NbRh3Zn2 in Cmmm; DFT-r2SCAN; states at the Fermi level per eV per atom of its element (Nb 4d) 0.44; states at the Fermi level per eV per atom of its element (Rh 4d) 0.33; states at the Fermi level per eV per atom of its element (Zn 3d) 0.005
Hf4PdGa3 in Pmm2; DFT-r2SCAN; nearest neighbours (Ga–Ga) 2.52 Å; nearest neighbours (Pd–Ga) 2.61 Å; nearest neighbours (Hf–Pd) 2.74 Å; nearest neighbours (Hf–Ga) 2.75 Å
Sc4AgAuGa2 in R-3m; DFT-r2SCAN; mean Bader charge (Sc) 1.53 e; mean Bader charge (Ag) -1.31 e; mean Bader charge (Au) -1.93 e; mean Bader charge (Ga) -1.44 e
HfNbAu6 in C2/m; DFT-r2SCAN; mean Bader basin volume (Hf) 12.8 Å³; mean Bader basin volume (Nb) 13.7 Å³; mean Bader basin volume (Au) 19.2 Å³